Calculated properties

| Compound | Symmetry | Method | Shear modulus G [GPa] | Young's modulus of elasticity [GPa] | Poisson's ratio | Density ρ [g cm⁻³] | Hydrostatic bulk modulus [GPa] | Elastic anisotropy index Aᵁ |
|---|---|---|---|---|---|---|---|---|
| N3NbP | Amm2 | r²SCAN | 78.3 | 208 | 0.33 | 3.99 | 201 | 1.5 |
| LaPt2Zn2 | I4/mmm | r²SCAN | 21.5 | 60.8 | 0.41 | 11.3 | 115 | 0.31 |